We ran HSE on a neutral Ti-on-Ru antisite (next to 4 Al, 1 Nb and 3 Ti) in Ti2NbRu6Al3 in C2/m (24-atom cell) and found that its DOS within ~0.4 eV of EF is 0.374 states/eV per atom.
We ran GGA-PBEsol on Ti4Al in C2/c (remark: doubtful: the average over energy may be far from the value at the Fermi level itself, and can even change the other way) and found that its DOS within ~0.4 eV of EF is 1.299 states/eV per atom.